Simulation summary

According to r2SCAN meta-GGA, a Hg atom occupying an In lattice site (12-fold site) in LaRhIn5 in P4/mmm (1 of 20 replaced) has a unit-cell edge length a of 4.708 angstrom, a length of lattice vector c of 7.629 angstrom, an average distance from the impurity site to the 12 nearest atoms of 3.324 angstrom and a volumetric strain based on volume per atom of -0.249 %.
At the r2SCAN meta-GGA level, phenacite-type Ge3N4 shows a frequency of the highest optical mode at Γ in the computed cell of 916.4 1/cm.
According to SevenNet-l3i5 (machine-learned potential), Pb4HfZrTi2O12 in I4mm has a volume per atom of 14.1 Å^3/atom.
At the DFT (PBE) level, Ta3Nb2CrN6 in P3 (remark: doubtful) shows a max. atomic spin moment m_s of 1.206 μB.